DFT results

Sb4SSeTe4, free-standing 2D crystal, +2% uniaxial strain along the shortest lattice vector, other dimensions fixed | DFT (PBEsol) (remark: doubtful) | electron affinity χ 4.3 eV
cadmium dibromide (CdBr2), free-standing 2D crystal, uniaxially strained in-plane by +2%, normal to a shortest lattice vector | r2SCAN meta-GGA | electron affinity χ 3.7 eV
zinc(II) chloride (ZnCl2), free-standing 2D crystal, under an in-plane biaxial strain of +0.75% | DFT-LDA | electron affinity χ 3.2 eV
SnInSbTe4, sheet | TASK (remark: doubtful) | electron affinity χ 4.6 eV
ordered W0.5Mo0.5O3, free-standing 2D crystal, under an in-plane biaxial strain of -1% | DFT (PBEsol) (remark: doubtful) | electron affinity χ 7.8 eV
GeSc2Se4, free-standing 2D crystal | HSE06 hybrid DFT (remark: doubtful) | electron affinity χ 4.8 eV
Ge2SeTe, sheet | rev-vdW-DF2 | electron affinity χ 3.9 eV
chromium(III) oxide chloride (CrOCl), free-standing 2D crystal, uniaxially strained in-plane by -0.5%, normal to a shortest lattice vector | r2SCAN meta-GGA | electron affinity χ 4.9 eV
ordered GeS0.5Se1.5, free-standing 2D crystal | r2SCAN meta-GGA (remark: doubtful) | electron affinity χ 5.8 eV
ordered HfSe0.75Te1.25, free-standing 2D crystal, under an in-plane biaxial strain of +1.5% | rev-vdW-DF2 (remark: doubtful) | electron affinity χ 4.9 eV
BiSbTe3, free-standing 2D crystal, +4% uniaxial strain along the shortest lattice vector, other dimensions fixed | PBEsol+D3(BJ) | electron affinity χ 4.7 eV
GeBiSbS4, free-standing 2D crystal | rev-vdW-DF2 | electron affinity χ 5.2 eV